Calculated properties

formula; space group; system; method; remark; result
monoclinic HfO2; P21/c; S on O's site next to Ti on Hf's site, in its lowest form at each charge; DD-r2SCAN; not checked against measurements; "relaxation volume of the defect with charge 0 11.6 Å³; rate of change of formation energy with (001) in-plane biaxial tensile strain at charge 0 -50 meV/%; strain derivative of the defect formation energy under uniaxial tension along [100], charge state 0 -37 meV/%"
sapphire (alumina); -; substitutional carbon impurity at the aluminum site (C_Al), overall spin moment 0 μB when the defect charge is -1, 1 μB when it is -2, metastable arrangement when it is -1; DD-r2SCAN; "it has rearranged away from the named sites; one charge is never the lowest (negative U); one vibration describes it poorly; such barriers missed their lab check, and real ones can be far lower"; hole capture barrier from Marcus theory (initial charge state -2) 1.66 eV
α-cristobalite SiO2(101) with 4.9 single silanols per nm²; -; "reaction O-MoCl4* + H2S → O-MoCl3(SH)* + HCl (co-reactant's ligand exchange; following O-H* + MoCl5 → O-MoCl4* + HCl; the grafted Mo is bonded to one O of the surface), 1.63 nm² cell"; HSE06-D3(BJ)//r2SCAN+rVV10 with a ωB97M-V cluster correction; r2SCAN+rVV10 missed its lab check on barriers; "energy barrier from a local minimum to a saddle point, largest along the path 0.74 eV; relative energy of the transition state (zero = separated reactants) 0.08 eV; reverse barrier (largest rise from a minimum to a saddle) 0.48 eV"
hydroxylated monoclinic ZrO2(-111), with 2.3 terminal OH, 2.3 bridging OH and 2.3 H2O per nm²; -; "reaction O-H* + Si2Cl6 → O-Si(SiCl3)Cl2* + HCl (first ligand exchange; SiCl3 = trichlorosilyl), slab area 1.33 nm² per cell"; RPBE//r2SCAN+rVV10; not checked against measurements; "adsorption energy E_ads of the reactant (negative = exothermic) 0.36 eV; reaction energy ΔE at the best site sampled, with reactants and products at infinite separation 0.59 eV"